Calculated properties

According to PBEsol on HSE06 geometries, the Mg–As complex (Mg_Si–As_Si) in 4H-SiC (4H polytype, charge 0, spin 1/2, on the quasi-cubic site of Si and the quasi-cubic site of Si, about C1 symmetry, nucleus: Si with 4 C at 1.85 to 1.89 Å, 1.85 Å from the atom with the most spin, the higher in isotropic coupling's size of 2 such) has a net spin on the atom (in its Voronoi cell) of 0.005 electrons.

According to r2SCAN+rVV10, the reaction As-Se + HF → As-F + H-Se of one molecule with one As-Se bond in As2Se3 (amorphous) (one representative site, d(As–Se) = 2.4 Å, ∠As–Se–As = 100°, attacked As bound to 3 Se, leaving Se to 2 As) (remark: a learned potential made the glass) has a zero-point correction to the energy of the molecule beside the bond before it reacts (relative to the free gas and the empty glass) of 0.04 eV and a zero-point correction to the reaction energy (from the free gas and the empty glass) of 0.00 eV.

According to HSE06 on r2SCAN geometries, an H atom (neighbours Ga at 1.60 Å (which has 3 O); nearest O at 2.67 and 2.68 Å) at an O vacancy holding one H (charge 0; as H on metal; the missing O was bonded to 1 In and 2 Ga; nearest metals Ga at 2.0 Å, Ga at 2.3 Å, In at 2.4 Å, In at 2.7 Å and In at 3.5 Å) in amorphous InGaO_x (In/Ga = 1/1) (remark: a learned potential made the glass; this form is never the stable one in HSE06) has a net s spin on the atom (in its PAW sphere) of 0.012 electrons.

At the r2SCAN on r2SCAN+rVV10 geometries level, intact adsorbed EtSH on bare β-Si3N4 (10-10) surface (adsorbate coverage of 0.76 per nm²) shows a shift of the vacuum level by the adsorbate (relative to the adsorbate-free surface) of -1.26 eV.

According to r2SCAN + T-matrix and Boltzmann transport, substitutional Se on the O site (Se_O) in monoclinic Ga2O3 (3-coordinated O site (2 octahedral Ga neighbours), q = +2, off-center Se, phonon–free-carrier scattering excluded, N_defect = 1×10²⁰ cm⁻³, averaged over directions) (remark: this method missed its lab check on dopants that give free carriers; the defect's scattering is probably a little low; probably a little high, from the phonon mesh) has a reduction of the lattice thermal conductivity at 300 K of 29 % and an added thermal resistivity at 300 K of 22 m K/kW.

At the rev-vdW-DF2//r2SCAN+rVV10 level, the ligand transfer F* + Si(CH3)4 → CH3* + SiF(CH3)3, which hands CH3 to the added Zr atom (originally bonded to 6 F) on β-ZrF4(100) plus one ZrF4 formula unit (simulation cell with a 1.54 nm² cross-section parallel to the surface) (remark: not checked against measurements) shows an adsorption energy before reaction (negative if bound) of -0.29 eV, a reaction energy (from the separated reactants to the separated products) of 0.83 eV, a reaction energy (from the separated reactants to the adsorbed products, before desorption) of 0.06 eV and a desorption energy of the gaseous product of 0.77 eV.

According to r2SCAN on HSE06 geometries, C on O's site next to La on Al's site in alpha-Al2O3 (R-3c) (charge +1, spin 1/2, about C1 symmetry, nucleus: Al with 5 O at 1.83 to 1.98 Å and 1 C at 2.26 Å, 2.26 Å from the atom with the most spin) (remark: this charge is never the stable one; the isotropic part lacks core polarization) has an isotropic ²⁷Al hyperfine coupling a of 68.0 MHz and an axial ²⁷Al hyperfine coupling b (A∥ = a + 2b) of 7.89 MHz.

According to HSE06, the Ta–S complex (Ta_Hf–S_O) in monoclinic HfO2 (charge 0, spin 1/2, on the O site with 3 Hf at a mean 2.08 Å, about C1 symmetry, nucleus: Hf with 7 O at 2.04 to 2.23 Å, 3.49 Å from the atom with the most spin) (remark: hardly checked against measurements for such a metal; the isotropic part lacks core polarization) has a principal ¹⁷⁷Hf hyperfine value (smallest in size) of 12.6 MHz, a principal ¹⁷⁷Hf hyperfine value (middle in size) of 13.6 MHz and a principal ¹⁷⁷Hf hyperfine value (largest in size) of 14.3 MHz.